DFT results

Compound	Symmetry	Theory	Formation energy per atom [eV/atom]
Ga3ZrO6	P21/c	r2SCAN meta-GGA	-2.47
MgCrRu2	Fm-3m	r2SCAN meta-GGA	0.12
Ti₄Te₅	C2/m, monoclinic	r2SCAN+rVV10	-0.85
Ba₅(BO₃)₃Cl	C222₁, orthorhombic	r2SCAN meta-GGA	-3.05
MnFeZr₂O₅N	P31m, trigonal	r2SCAN+U	-2.63
Eu2Y2Se5	I4/mmm	r2SCAN meta-GGA	-2.07
CaYNiF7	Pca21	r2SCAN+U	-3.71
RuB₃	P3m1, trigonal	r2SCAN meta-GGA	-0.18
Li₇CdMn₆S₇Br₇	R3, rhombohedral	r2SCAN+U+rVV10	-1.33
ZrGe7	Pmma	r2SCAN meta-GGA	-0.04
SnPO3Cl3	P-1	r2SCAN meta-GGA	-1.68
Y4B	Cmcm	r2SCAN meta-GGA	-0.11